First-principles data

DFT-PBE run on monoclinic ordered W0.5Mo0.5Te2 (No. 8) (remark: doubtful) finished: conduction-band effective mass = 0.53 m_e
DFT-PBEsol run on Al3In3Se4Te2, two-dimensional (2D) nanosheet (remark: doubtful) finished: electron affinity = 3.77 eV
DFT (LDA) run on tetragonal SnCuO2 (No. 99), two-dimensional (2D) nanosheet, layer count 3 (remark: doubtful) finished: near-Fermi-level density of states (DOS, window half-width ≈ 0.2 eV) = 0.315 states/eV per atom
DFT (LDA) run on trigonal Sn2Ge3Si7 (No. 156), neutral Ge-on-Si antisite (site 7 of 7), periodic cell with 36 atoms finished: near-Fermi-level density of states (DOS, window half-width ≈ 0.4 eV) = 0.128 states/eV per atom